Computed values

GeSb₂Se₅ (Pnma)
functional: r2SCAN+rVV10
density ρ: 5.19 g/cc
decomposition energy ΔEd (compound minus competing phases): 12 meV per atom
cohesive energy Ec: 3.18 eV/atom

HoMnFeSiC (C2/m)
functional: r2SCAN
remark: 4f moments left out
largest atom-resolved magnetic moment: 2.34 μ_B
μ0M: 0.00 T
magnitude of the spin polarization at the Fermi level: 0.00 %
energy of the lowest non-ferromagnetic order relative to the ferromagnetic state: -68 meV per magnetic atom

CaSc₂O₄ (calcium scandate) (Cmcm)
functional: the RPA on formation and cohesion (on r2SCAN's orbitals)
ΔEf^RPA: -3.69 eV/atom
atomisation energy per atom within the random phase approximation (RPA): 6.44 eV/atom

Cu₃NiO₆ (C2/m)
functional: HSE06
computed lowest direct bandgap: 1.82 eV
density ρ: 5.49 g/cc